Simulation summary

lanthanum copper oxysulfide (LaCuOS) in P4/nmm, no. 129, (100) slab, 4.0 Å film | RPBE | conduction band minimum below the vacuum level 2.8 eV
molybdenum sulfide selenide (MoSeS) in C2/m, no. 12, 2D sheet, 2 layers | DFT (LDA) | conduction band minimum below the vacuum level 4.2 eV